Computed values

formula & case & theory & remark & result \\
\hline
lone In ad-atom on Pt(100) & - & PBEsol & the same calculation in r2SCAN+rVV10 missed its lab check on barriers & hopping diffusion barrier in the easiest direction 0.681 eV; barrier for exchange with a surface atom 0.756 eV \\
interstitial O at the Σ3 (112)[1-10] symmetric tilt grain boundary in rock-salt TiN & solute coverage of one atom per 0.88 nm² & r2SCAN & not checked against measurements & Rice-Wang change in the work of separation per solute atom (negative if embrittling) (solute left where the cleavage finds it) 1.16 eV; change in the work of separation per area (solute left where the cleavage finds it) 0.21 J/m²; free-surface segregation energy from an interstitial site in bulk TiN (negative if bound) (solute left where the cleavage finds it) -4.45 eV \\